1. adsorbate-free monoclinic HfO2(001) surface, ordered monolayer of the phosphonic acid C4H11O3P (R-PO(OH)2 → RPO3H* + H*, R = butyl, H* on a surface anion), 3.79 molecules/nm², 1 per cell: rev-vdW-DF2 (remark: this kind of calculation missed its lab check; includes a rearrangement of the surface) molecular layer thickness, taken as the vertical distance from the uncoated surface's top atom to the layer's top atom, H not counted 5.5 angstrom
2. a 5-atom Al cluster on bare α-Al2O3(0001), unreacted with the surface: PBEsol (remark: the same calculation in r2SCAN+rVV10 missed its lab check; the flat form isn't level) energy of the heaped or upright form less the flat-lying form -0.14 eV
3. bare amorphous InGaZnO4, Cl atom (bonded to Si; Cl-Si 2.12 Å; one of 3 alike) of intact adsorbed Si2Cl6, coverage 0.86 per nm²: HSE06 ΔSCF on r2SCAN+rVV10 geometries (remark: not checked against measurements; one small patch, and a learned potential made the glass; at best metastable, as a reacted form is lower) Cl 2p3/2 core-level shift (CLS) from the line of Cl bound to Si in gas-phase Si2Cl6 -1.45 eV
4. B adatom on Mo(321) precovered with 23.4 B atoms per nm², slab area 1.11 × 10⁻¹⁴ cm² per cell: RPBE//rev-vdW-DF2 (remark: the same calculation in rev-vdW-DF2 missed its lab check on clean surfaces; the layer has a lower arrangement that the search missed) formation energy referenced to gas-phase BH3 and H2 -0.63 eV, ΔΔE_ads vs. clean surface (positive = weaker binding) 0.48 eV